First-principles data

the reaction Ru(hfac)2(CO)2* + H* → Ru(hfac)(CO)2* + Hhfac* on Ru(0001) (Hhfac: hexafluoroacetylacetone (enol), hfac: hexafluoroacetylacetonate) was studied in RPBE//rev-vdW-DF2 (remark: this method puts whole depositions too far uphill), where its reaction energy relative to isolated adsorbed species, without coadsorbate interactions equals -1.06 eV.

Within RPBE//rev-vdW-DF2, the reaction Rh(C2H4)2(Cp)* → Rh(C2H4)(Cp)* + C2H4* on Rh(111) precovered with 1.9 (Cp) per nm² (supercell area of 1.57 nm²) (remark: only an estimate, as no saddle converged) is found to have a transition-state destabilisation relative to the clean surface, both energies referenced to the gas (positive = less stable) of 0.15 eV.